{"formula": "clean Mo(110) surface", "case": "band of the C-C stretch of CH3 bonded to C (mixed with the bend of CH bonded to two C and O; rock of CH3 bonded to C; the higher in wavenumber of 2 such; one mode per cell) at the reacting site after the step AlMe2(OiPr) → AlMe(OiPr)* + Me*, 1.1 nm² cell", "xc": "r²SCAN+rVV10", "remark": "the product may have lower forms", "d_avg of the bonds involved in the stretching mode [Å]": 1.510, "bond-parallel Cartesian force constant k_∥ between the two bonded atoms [eV/Å²]": 19.0, "share of the assigned vibration in the band [%]": 44}
{"formula": "amorphous SiOCN containing 11 atomic percent hydrogen (modeled as Si₄₀O₄₀N₁₈C₁₀H₁₄)", "case": "reaction Si-C + HCl → Si-Cl + H-C of one molecule with one Si-C bond, at one 1.98 Å bond picked for a low product, with the attacked Si bonded to 2 O, 1 N and 1 C, and the leaving C to 2 H and 2 Si at angles of 97°, 109° and 140° to the bond", "xc": "rev-vdW-DF2 on r²SCAN+rVV10 geometries", "remark": "barely checked against measurements; the glass is a bond-switching model; other bonds change too; probably about 0.2 eV too low, to judge by coupled cluster on molecules", "transition-state energy relative to the gas-phase molecule and pristine glass [eV]": 1.36, "barrier height from the molecule's lowest-energy configuration adjacent to the bond [eV]": 1.93}
{"formula": "beta-silicon nitride", "case": "antisite Si on the N sublattice neighboring Ti at the Si position (Si_{N}–Ti_{Si}), in its lowest form at each charge", "xc": "DFT-HSE06", "remark": "the spin is unsure; the supercell may bias an open shell's anisotropy; not checked against measurements", "lowest principal value of the defect elastic dipole, q = +2, Fermi energy at the valence-band maximum (expansion positive) [eV]": -2.0, "elastic dipole tensor, middle principal component, q = +2, E_F at VBM, positive if the defect expands the lattice [eV]": -0.1, "maximum eigenvalue of the elastic dipole tensor P_ij for q = +2 and E_F = E_VBM (positive = expansive) [eV]": 16.0}
{"formula": "reaction Ru(cymene)(chd)* → Ru(cyclo[C(C(CH3)2)CHCHC(CH3)CHCH])(chd)* + H* on Ru(0001) precovered with 7.5 O per nm²", "case": "1.59 nm² cell, chd: 1,3-cyclohexadiene, cymene: p-cymene", "xc": "harmonic transition-state theory on r²SCAN+rVV10//rev-vdW-DF2", "remark": "the same calculation in rev-vdW-DF2 missed its lab check on clean surfaces' barriers; any barrier to entering the layer is left out; may be too fast, as any rise to the separated fragments isn't counted", "base-10 logarithm of the reaction probability per incident gas molecule at 300 °C, if not blocked by the layer": 0.0}
{"formula": "P21/c ZrO₂ with 6.25% of the cations replaced by Zn and 6.25% by W", "case": "stress-free, one quasi-random Zr28Zn2W2O64 cell", "xc": "r²SCAN+rVV10", "remark": "not checked against measurements", "average high-frequency dielectric constant ε_∞": 5.01}
{"formula": "V_O defect in amorphous Ga₂O₃", "case": "mean over sites", "xc": "DFT-HSE06", "remark": "a learned potential made the glass; not checked against measurements; the RPA puts such levels lower in energy", "(2+/0) defect level below the bottom of the conduction band [eV]": 0.50, "E_c − E(+2/0), both charge states taken after any downhill hop [eV]": 0.33}
{"formula": "alpha-quartz silicon dioxide", "case": "Ge at the Si position neighboring interstitial Cu (Ge_{Si}–Cuᵢ), in its lowest form at each charge", "xc": "DFT-r2SCAN", "remark": "not checked against measurements", "(2+/+) defect level above the top of the valence band [eV]": 0.71, "shift per unit pressure of the (+2/+1) defect level measured from the valence band edge, E_T − E_V [meV/GPa]": 46, "∂(E_CBM − ε(+2/+1))/∂P [meV/GPa]": 47}
{"formula": "clean Ir(111) surface", "case": "surface Ir atom (bonded to 9 Ir, and to N of the adsorbate; 0.1 Å above the adsorbate-free surface's top heavy atom) beside reacted SiH2(NMe2)2 (split into C4H12N2Si (on Ir) and 2 × H (on Ir)), coverage 0.98 per nm²", "xc": "RPBE ΔSCF on r²SCAN+rVV10 geometries", "remark": "its lab check passed, but had no case like this; other products may be lower", "Ir 4f7/2 binding energy (referenced to the Fermi level, calibrated to one measured line) [eV]": 60.68, "XPS chemical shift of Ir 4f7/2 from the substrate component [eV]": -0.13}
{"formula": "O_i near the a-Al₂O₃/a-In₃GaZn₂O₈ interface", "case": "2.6 Å into the amorphous In3GaZn2O8 from interface 2, bonded to 1 O + 1 Zn at charge +1, bonded to 1 Ga + 1 In + 1 Zn at charge -2", "xc": "DFT-r2SCAN", "remark": "one site in one model; a metastable level in HSE06; the glass itself may hold the carrier; its depth differs with its charge; the same calculation in HSE06 missed its lab check", "thermodynamic transition level ε(0/-1) relative to the valence band maximum of amorphous In₃GaZn₂O₈ [eV]": 0.44, "thermodynamic transition level ε(-1/-2) relative to the valence band maximum of amorphous In₃GaZn₂O₈ [eV]": 0.53}
{"formula": "H_i in a-InGaZnO₄ (quench rate 3 K/ps)", "case": "168-atom sample no. 1, Fermi level at the conduction band minimum, against ½H2", "xc": "HSE06 (relaxed in HSE06)", "remark": "a learned potential made the glass; the activation energy is too high, to judge by measurements; corrected for the glass's own relaxation", "E_f + E_m (lowest formation energy, long-range migration barrier), q = +1 [eV]": 0.35}
{"formula": "amorphous In-Ga-Zn oxide (In:Ga:Zn = 1:4:1)", "case": "H atom (neighbours In at 1.80 Å (which has 4 O); nearest O at 2.35 and 2.60 Å) at interstitial H (charge -1; as H on metal; nearest metals In at 1.8 Å, Ga at 2.2 Å, Ga at 2.5 Å, Ga at 2.7 Å and In at 2.8 Å)", "xc": "LAK on r²SCAN geometries", "remark": "such values missed their lab check, which had only other elements; a learned potential made the glass; usually not the lowest form at this charge; includes a lasting rearrangement of the glass", "²H quadrupole coupling constant C_Q [MHz]": 0.058, "quadrupole asymmetry parameter η": 0.17}
{"formula": "clean W(110) surface", "case": "band of the skeletal bend at W bonded to S and 10 W (mixed with the skeletal bend at S bonded to C and three W; W-S stretch of S bonded to C and three W; one mode per cell) at the reacting site after the step EtSH → SEt* + H* (EtSH dissociates at a bond to H), 1.1 nm² cell", "xc": "rev-vdW-DF2", "remark": "such values missed their lab check in r2SCAN+rVV10; the product may have lower forms", "harmonic frequency [cm-1]": 377}